Calculated properties

At the transition-state theory on optB88-vdW//r2SCAN+rVV10 level, MoCl5 adsorbed on a full inhibitor layer of phenylphosphonic acid (bound by PhPO3H2 → PC6H6O3* + ½ H2; 2.0 per nm²), less one molecule per cell, on W (110), bare (1.48 nm² cell, gas at 10 Pa) (remark: not checked against measurements; with estimated vibrations) shows a log10 of the equilibrium fractional coverage by the intact molecule at 400 °C, ignoring reactions of 0.0.
According to rev-vdW-DF2//r2SCAN+rVV10, the reaction Si(OH)(OtBu)3 → C12H27O4Si* + H* (by O-H scission; Si(OH)(OtBu)3 = tris(tert-butoxy)(hydroxy)silane) at a full inhibitor layer of butanethiol (bound by BuSH → C4H9S* + ½ H2; 6.1 per nm²), less one molecule per cell, on Cu (111), bare (1.48 nm² cell) (remark: not checked against measurements; a surface atom is drawn up, over an unknown barrier; from a constrained structure, not a true saddle; the inhibitors move aside, over an unknown barrier) has a transition-state level, with the zero of energy at the separated reactants of 2.69 eV, a ΔE‡ (from the adsorbed state) of 3.25 eV and an inhibitor-induced shift in transition-state energy (inhibited minus uninhibited surface, each at its best site) of 2.66 eV.
At the ωB97M-V//r2SCAN+rVV10 level, (cyclopentadienyl)indium adsorbed on a full inhibitor layer of (dimethylamino)trimethylsilane (bound by SiMe3(NMe2) + H* → SiC3H9* + C2H7N; 2.5 per nm²) on amorphous HfO2 with 6.7 OH per nm² (1.19 nm² cell) (remark: not checked against measurements; one patch of a glass that a learned potential made) shows a molecular adsorption energy (negative if bound) of -0.77 eV.
According to transition-state theory on optB88-vdW//r2SCAN+rVV10, H2 adsorbed on a full inhibitor layer of 1-octanethiol (bound by OctSH + OH* → C8H17S* + H2O; 4.5 per nm²) on a-Al2O3 slab with 7.2 surface OH per nm² (1.11 nm² cell, gas at 10 Pa) (remark: r2SCAN+rVV10 missed its lab check on layers' densities and losses; one patch of a glass that a learned potential made; the slab has a lower form) has a log10 of the equilibrium fractional coverage by the intact molecule at 250 °C, ignoring reactions of -8.9.
According to r2SCAN+rVV10, bis(ethylcyclopentadienyl)ruthenium adsorbed on a full inhibitor layer of (dimethylamino)dimethyl(octyl)silane (bound by SiMe2(nOct)(NMe2) + H* → SiC10H23* + C2H7N; 2.8 per nm²), less one molecule per cell, on a-SiO2 slab with 4.1 surface OH per nm² (1.45 nm² cell) (remark: a better pose may have been missed; one patch of a glass that a learned potential made; the reference layer relaxed to a lower form; the slab has a lower form) has an interatomic distance of the closest molecule–inhibitor hydrogen–hydrogen pair of 2.20 Å, a height of the precursor Ru atom above the topmost heavy atom of the undisturbed layer of -1.7 Å and a net QTAIM (Bader) charge of the adsorbed species of 0.00 e.
At the r2SCAN+rVV10 level, the reaction Mo(cht)(CO)3 → Mo(cht)(CO)2* + CO* (and then CO leaves to the gas; Mo(cht)(CO)3 = tricarbonyl(cycloheptatriene)molybdenum) at a full inhibitor layer of ethanol (bound by EtOH → C2H5O* + ½ H2; 6.7 per nm²), less one molecule per cell, on bare TiN(100) surface (1.78 nm² cell) (remark: not checked against measurements) shows an energy change of reaction from isolated reactants to adsorbed products of 0.59 eV and an energy of the separated products relative to the separated reactants of 1.34 eV.
According to r2SCAN+rVV10, the reaction MoCl5 → MoCl4* + Cl* at a full inhibitor layer of aniline (bound by aniline → C6H6N* + ½ H2; 3.3 per nm²) on Ru (10-10), bare (0.92 nm² cell) (remark: not checked against measurements; its electronic state is in doubt; r2SCAN+rVV10's magnetism here may be an artefact; the adsorbed precursor is ionized, so this holds only at about one per cell; the inhibitors move aside, over an unknown barrier) has a ΔE‡ (from the adsorbed state) of 0.92 eV.
According to transition-state theory on optB88-vdW//r2SCAN+rVV10, the reaction Ta(NtBu)(NMe2)3 → C10H26N4Ta* + H* (by C-H scission; Ta(NtBu)(NMe2)3 = (tert-butylimido)tris(dimethylamido)tantalum) at a full inhibitor layer of (dimethylamino)trimethylsilane (bound by SiMe3(NMe2) → SiC5H14N* + ½ H2; 2.0 per nm²) on Mo (110), bare (1.54 nm² cell, gas at 10 Pa) (remark: not checked against measurements; a product has no bond to the surface, and might desorb; assumes that the H is carried off; with estimated vibrations) has a log10 of the site-normalized net reaction rate in s⁻¹ at 150 °C, with competing channels neglected of -11.8, a log10 of the site-normalized net reaction rate in s⁻¹ at 250 °C, with competing channels neglected of -10.8 and a log10 of the site-normalized net reaction rate in s⁻¹ at 350 °C, with competing channels neglected of -10.0.
At the transition-state theory on r2SCAN+rVV10 level, the reaction O-H* + MoO2Cl2 → O-MoO2Cl* + HCl at a full inhibitor layer of 3-hexyne (bound by hexyne + H* → C6H11*; 2.7 per nm²), less one molecule per cell, on amorphous WO3 with 4.1 OH/nm² (model of the native oxide on W) (1.46 nm² cell, gas at 10 Pa) (remark: not checked against measurements; one patch of a glass that a learned potential made; the top may be a constrained point on the way into the layer; with estimated vibrations) shows an Arrhenius parameter Ea for the rate constant from the adsorbed state at 400 °C of 0.38 eV, a base-10 logarithm of the Arrhenius A factor for reaction from the adsorbed precursor state in s⁻¹ at 400 °C of 12.0, a decadic logarithm of the rate coefficient in s⁻¹ for reaction out of the adsorbed state at 400 °C of 9.2, a lg(k_rev/s⁻¹), T = 400 °C of 12.5 and a log10 of the reactive sticking coefficient at 400 °C of -3.6.
According to HSE06-D3(BJ)//r2SCAN+rVV10, bis(ethylcyclopentadienyl)ruthenium adsorbed on a full inhibitor layer of 3-hexyne (bound by hexyne + H* → C6H11*; 2.8 per nm²), less one molecule per cell, on wurtzite CoO(0001) with 5.7 bridging OH per nm² (a model of native cobalt oxide) (1.40 nm² cell) (remark: not checked against measurements) has a molecular adsorption energy (negative if bound) of -0.92 eV.
At the transition-state theory on r2SCAN+rVV10 level, the reaction N-H* + Y(MeCp)3 → N-Y(MeCp)2* + MeCpH (Y(MeCp)3 = tris(methylcyclopentadienyl)yttrium) on a-Si3N4 slab terminated by NH2 (4.3 nm⁻²) and NH (4.3 nm⁻²) (1.16 nm² cell, gas at 10 Pa) (remark: this method missed its lab check on sticking probabilities; its edge-sharing tetrahedra may be unusually reactive; one patch of a glass that a learned potential made; the reference surface relaxed to a lower form; the slab has a lower form) shows a log10 of the site-normalized net reaction rate in s⁻¹ at 150 °C, with competing channels neglected of 0.1, a log10 of the site-normalized net reaction rate in s⁻¹ at 250 °C, with competing channels neglected of 0.4, a log10 of the site-normalized net reaction rate in s⁻¹ at 350 °C, with competing channels neglected of -0.1 and a log10 of the site-normalized net reaction rate in s⁻¹ at 450 °C, with competing channels neglected of -0.4.
At the transition-state theory on optB88-vdW//r2SCAN+rVV10 level, the reaction Ru(EtCp)2 → C14H17Ru* + H* (by C-H scission; Ru(EtCp)2 = bis(ethylcyclopentadienyl)ruthenium) at a full inhibitor layer of bis(dimethylamino)dimethylsilane (bound by SiMe2(NMe2)2 + H* → SiC4H12N* + C2H7N; 1.9 per nm²), less one molecule per cell, on OH-terminated disordered RuO2 layer on Ru(0001) at 3.8 OH/nm², modelling native ruthenium oxide (1.57 nm² cell, gas at 10 Pa) (remark: not checked against measurements; an unconfirmed saddle; its electronic state is in doubt; one patch of a glass that a learned potential made; with estimated vibrations) shows a decadic logarithm of the rate coefficient in s⁻¹ for reaction out of the adsorbed state at 250 °C of 1.2.